First-principles data

one Cl2 molecule on free-standing pristine hexagonal bilayer SiO2
functional: r2SCAN+rVV10
remark: r2SCAN+rVV10 missed its lab check on the few such cases measured
transition-state energy E<sub>TS</sub> for crossing the membrane, relative to the free gas: 1.50 eV
adsorption energy E<sub>ads</sub> in the physisorbed state (negative when bound): -0.227 eV
potential energy at the intrapore minimum (free-gas limit taken as zero): 0.86 eV
permeation barrier height E(TS) − E(physisorbed): 1.73 eV
overall translocation barrier relative to the in-pore binding site: 0.64 eV

amorphous HfO2 with 6.7 OH per nm², reaction O-H* + Hf(MeCp)2Me(OMe) → O-Hf(MeCp)2Me* + MeOH (Hf(MeCp)2Me(OMe) = methoxo(methyl)bis(methylcyclopentadienyl)hafnium) at a full inhibitor layer of butanethiol (bound by BuSH + OH* → C4H9S* + H2O; 3.3 per nm²), 1.19 nm² cell
functional: ωB97M-V//r2SCAN+rVV10
remark: not checked against measurements; a surface atom is drawn up, over an unknown barrier; one patch of a glass that a learned potential made; other bonds change too; the separated products may be too high
overall reaction energy, separated reactants to separated products: 0.36 eV

RuAl (CsCl prototype), Σ3 (112)[1-10] symmetric tilt grain boundary, Ti on Al site, 1 solute atom per 0.87 nm²
functional: RPBE
remark: not checked against measurements
change in Griffith work of interfacial separation per solute atom (Rice-Wang, negative if embrittling), solute at the energetically preferred site on either fracture surface: 0.06 eV

InGaZnO<sub>4</sub> (amorphous, low density, 4.75 g/cm³), In atom (neighbours O at 2.06, 2.07, 2.08 and 2.10 Å; nearest metal Zn at 3.01 Å; 3.78 Å from the defect) at an O vacancy holding one H (charge 0; as H on metal; the missing O was bonded to 1 Ga and 3 Zn; nearest metals Ga at 1.6 Å, Zn at 1.8 Å, Zn at 2.2 Å, Zn at 3.7 Å and Zn at 3.8 Å)
functional: LAK on r2SCAN geometries
remark: a learned potential made the glass; this form is never the stable one in HSE06
s-channel spin population in the atom's projector augmented-wave sphere: 0.006 electrons
spin-up minus spin-down p occupancy of the atom's PAW sphere: 0.004 electrons
d-projected spin population within the atomic PAW sphere: 0.000 electrons

beta-moly disilicide, Al<sub>i</sub> defect
functional: DD-RSH-CAM
remark: a further charge may be stable; a lower state may be missing; this method missed its lab check
lowest charge state that is stable: 0.00 e

the reaction Ru(EtCp)2* → Ru(cyclo[C(CHCH3)CHCHCHCH])(EtCp)* + H* on Ru(0001) precovered with 7.5 O per nm², 1.59 nm² cell
functional: harmonic transition-state theory on optB88-vdW//rev-vdW-DF2
remark: the same calculation in rev-vdW-DF2 missed its lab check on clean surfaces' barriers; the barrier may be too high, as the path starts above the reactants' lowest state; may be too fast, as any rise to the separated fragments isn't counted
log10(k<sub>1</sub>/s⁻¹), forward step, T = 200 °C: 4.6
log10(k<sub>1</sub>/s⁻¹), forward step, T = 300 °C: 6.1
log10(k<sub>1</sub>/s⁻¹), forward step, T = 400 °C: 7.1

t-Hf<sub>0.5</sub>Zr<sub>0.5</sub>O<sub>2</sub> (110) slab in vacuum (P42/nmc, 6 cation layers), indices in the a, b, c = 3.6, 3.6, 5.2 Å setting, Hf/Zr alternating plane by plane, after adsorption of 4 H<sub>2</sub>O per side per 26 Å² cell
functional: r2SCAN+rVV10
remark: not checked against measurements; some molecules are loosely bound and turn easily; sensitive to the arrangement of H
magnitude of the vacuum potential step across the slab: 0.01 eV
Δ(E<sub>vac</sub> − E<sub>VBM</sub>) relative to the bare film (bulk VBM, mean of the two faces): -1.47 eV

surface step BO(ads) → B(ads) + O(ads) on C54-phase TiSi<sub>2</sub>(111) with Si termination
functional: harmonic transition-state theory on optB88-vdW//rev-vdW-DF2
remark: the same calculation in rev-vdW-DF2 missed its lab check on barriers; the surface itself rearranges
log10(k<sub>1</sub>/s⁻¹), forward step, T = 200 °C: 1.3
log10(k<sub>1</sub>/s⁻¹), forward step, T = 300 °C: 3.1
log10(k<sub>1</sub>/s⁻¹), forward step, T = 400 °C: 4.3
log10 of the reverse rate coefficient in s⁻¹ per surface site at 300 °C, for unit coverages of the reacting species: 1.3

oxygen vacancy (V_O) close to the interface between amorphous SiO<sub>2</sub> and amorphous InGaZnO<sub>4</sub>, 5.5 Å into the amorphous SiO2 from interface 1, total charge +1, reaction: among the atoms of Si-H-Si, a step that breaks O-Si and Si-H and forms In-O, O-H and Si-Si
functional: HISS
remark: one path at one site in one model; a more direct path may be much lower; not checked against measurements
activation energy of the forward reaction: 5.66 eV
reverse activation energy: 3.87 eV

single Mo adatom on β-Si3N4(10-10) with 4.5 NH2 and 4.5 NH per nm², no chemical reaction with the support
functional: HSE06+D3(BJ)//r2SCAN+rVV10
remark: the same calculation in r2SCAN+rVV10 missed its lab check; may include a change of the surface itself; rests on an intact structure that is metastable against reacting with the surface
−E<sub>ads</sub>, relative to the free atom (positive for stable adsorption): 0.90 eV

the Σ3 (11 11 -1)/(115)[1-10] asymmetric tilt grain boundary in fcc Rh
functional: r2SCAN
remark: this method missed its lab check
γ<sub>GB</sub>: 0.951 J m⁻²
excess volume per unit area: 0.18 Å

clean Mo(110) surface, reaction phenol → OPh* + H* (by O-H scission), supercell area 1.12 nm², p<sub>gas</sub> = 10 Pa
functional: transition-state theory on rev-vdW-DF2//r2SCAN+rVV10
remark: this method missed its lab check on sticking probabilities
Arrhenius activation energy referenced to the adsorbed state at 250 °C: 0.19 eV
log10 of the first-order rate constant for reaction of the adsorbed species, in s⁻¹, at 250 °C: 11.0
log k<sub>b</sub> (base 10, backward reaction, s⁻¹) at 250 °C: -0.3
log10 γ (γ = reaction probability per collision) at 250 °C: 0.0

Σ3 (33-2)/(-1 -1 14) [1-10] asymmetric tilt GB in bcc W
functional: RPBE
remark: the same calculation in r2SCAN missed its lab check
γ<sub>GB</sub>: 1.470 J m⁻²

elemental tantalum (Ta) in Im-3m, No. 229, substitutional Cl (Cl_Ta) in the off-centre configuration
functional: PBEsol
remark: not checked against measurements
site energy of Cl relative to its most favourable site, E<sub>f</sub> − E<sub>f</sub>,min: 0.02 eV

amorphous mixed oxide of indium, gallium and zinc in the atomic proportions 4:2:3, O atom (bonded to 2 In and 1 Zn at 1.87 to 2.14 Å), quenched, defect-free, sample ID 3
functional: LAK on r2SCAN geometries
remark: such values missed their lab check; a learned potential made the glass
¹⁷O NMR quadrupolar coupling parameter C_Q: 5.08 MHz

EtCOOH adsorbed on Si(100)-(2×1), with one H on each dimer atom, coverage 0.85 per nm², reacted: 1 of its O on 1 Si, 1 of its C on 1 Si, inserted into a surface bond, and in the surface 1 Si-Si bond opened
functional: ωB97M-V//r2SCAN+rVV10
remark: not checked against measurements; other products may be lower
reaction energy for chemisorption from the gas, with reaction at the surface (negative = exothermic): -0.84 eV